rVV10 run on germanium carbide (GeC) [Pm, No. 6] finished: density of electronic states g(E) within roughly 0.2 eV on either side of the Fermi level = 0.231 states/eV per atom
DFT-PBE run on Ba1 Ca1 O6 V2 [P4/mmm, No. 123], lattice parameters set to SrCaV2O6 values finished: density of electronic states g(E) within roughly 0.2 eV on either side of the Fermi level = 0.317 states/eV per atom, spin polarization near the Fermi level = 8.44 %
DFT (LDA) run on Mo2 N4 Nb1 Zr1 [P2/m, No. 10], +1.5% isotropic strain within the (001) plane finished: density of electronic states g(E) within roughly 0.2 eV on either side of the Fermi level = 0.342 states/eV per atom
WC run on Mo1 W3 [P2/m, No. 10], under uniaxial strain of +0.75% in the [100] direction finished: density of electronic states g(E) within roughly 0.2 eV on either side of the Fermi level = 0.496 states/eV per atom
DFT-PBEsol run on Mo1 N2 W1 [P3m1, No. 156], +1.5% biaxial strain in (11-20), no Poisson relaxation finished: density of electronic states g(E) within roughly 0.2 eV on either side of the Fermi level = 0.716 states/eV per atom
DFT (r2SCAN) run on PbGeSi6 [P3m1] finished: density of electronic states g(E) within roughly 0.2 eV on either side of the Fermi level = 0.128 states/eV per atom
DFT-PBEsol run on Ge2 Ni1 Pd1 [Pmn21, No. 31], +2.25% isotropic strain within the (001) plane finished: density of electronic states g(E) within roughly 0.2 eV on either side of the Fermi level = 0.289 states/eV per atom, strain energy = 7.997 meV atom⁻¹, average in-plane stress (tensile positive) = 4.074 GPa
rev-vdW-DF2 run on Hf1 Se4 Ta1 [P-6m2, No. 187] finished: density of electronic states g(E) within roughly 0.2 eV on either side of the Fermi level = 0.500 states/eV per atom, Hill-averaged shear modulus GH = 24.80 GPa, aggregate Young's modulus Y (VRH) = 62.47 GPa, c11 = 134.8 GPa, c12 = 60.13 GPa, c13 = 10.29 GPa
DFT (LDA) run on Cr1 Mo1 O6 Sr2 [P4/mmm, No. 123] (remark: not the ground state) finished: density of electronic states g(E) within roughly 0.2 eV on either side of the Fermi level = 0.400 states/eV per atom, spin polarization near the Fermi level = 38.82 %
DFT-PBEsol run on Al3 In1 [I4/mmm, No. 139] finished: density of electronic states g(E) within roughly 0.2 eV on either side of the Fermi level = 0.451 states/eV per atom, Fermi-surface average of vF = 14.08 10⁵ m/s
DFT-PBEsol run on In3 Mg5 [P3m1, No. 156], lattice parameters set to Cd5In3 values finished: density of electronic states g(E) within roughly 0.2 eV on either side of the Fermi level = 0.435 states/eV per atom
DFT-PBEsol run on Nb1 Se5 Ta1 [Pm, No. 6] finished: density of electronic states g(E) within roughly 0.2 eV on either side of the Fermi level = 0.611 states/eV per atom